Computed values

MACE-MPA-0 (machine-learned potential) predicts that BeB$_{2}$C$_{2}$ (No. 58) has a volume per atom of 7.8 A^3/atom.
DFT (LDA) predicts that Au$_{3}$V (No. 129) has a near-Fermi-level density of states (DOS, window half-width ≈ 0.2 eV) of 0.755 states/eV per atom.
DFT-r2SCAN predicts that GaMoO4F (P4/nmm) has a formation energy per atom of -2.22 eV per atom.
DFT-r2SCAN gives TlInS (Cmcm) (on the lattice of KInS) (remark: without LO-TO splitting) a maximum zone-center phonon frequency (no LO-TO splitting) of 229 cm^-1.
DFT-r2SCAN gives Al$_{4}$Sn$_{3}$InLa$_{2}$ (No. 38) (on the lattice of La2InGa3Al4) a frequency of the lowest Γ-point optical mode (negative values denote imaginary frequencies) of -38.29 cm^-1.
DFT-r2SCAN gives CdSrAg$_{2}$Cl$_{6}$ (No. 146) a volume per atom of 26.0 A^3/atom.
DFT-PBEsol predicts that Bi$_{4}$GaIn$_{3}$ (No. 121) (remark: without LO-TO splitting) has a maximum zone-center phonon frequency (no LO-TO splitting) of 172 cm^-1.
DFT-r2SCAN predicts that AuAgBa$_{2}$Sb$_{2}$ (No. 7) (+1% uniaxial strain along [100]) has a first-shell Sb bond distance (max.) of 2.783 Å and an average transverse strain of -0.273 %.
DFT-PBEsol predicts that Be$_{4}$Si$_{3}$CN$_{8}$ (No. 5) (-3.6% uniaxial strain along [001]) has a calculated smallest direct gap of 3.533 eV.
SCAN predicts that InCuPtSc (No. 216) (on the lattice of ScPtPdIn) has a calculated VBM–CBM gap of 0.00 eV.
r²SCAN+SOC predicts that AuNb$_{2}$C (No. 160) has a volume per atom of 14.9 A^3/atom.
DFT-PBEsol gives In2GaAl3N6 (P31m) a formation energy per atom of -0.76 eV per atom.
DFT-PBEsol gives CaLaCeZn (I4/mmm) a near-Fermi-level density of states (DOS, window half-width ≈ 0.2 eV) of 3.180 states/eV per atom, an electron spin polarization in an energy window around E$_{F}$ of 58.06 %, a modulus of rigidity (Hill average) of 14.74 GPa, an E$_{VRH}$ of 37.24 GPa, a C11 of 63.82 GPa and a C12 of 16.21 GPa.
GFN1-xTB (tight binding) predicts that lonsdaleite Si (+3% biaxial strain in the (10-10) plane, other dimensions held) has a strain energy per atom of 21.72 meV atom⁻¹ and an average of the two in-plane principal stresses (tension taken as positive) of 4.686 GPa.
DFT-r2SCAN gives Ga$_{2}$ZnCuSr (No. 119) a formation energy per atom of -0.36 eV per atom.
DFT-HSE06 predicts that CN (No. 58) (+1% biaxial strain in the (010) plane) has a calculated smallest direct gap of 5.871 eV.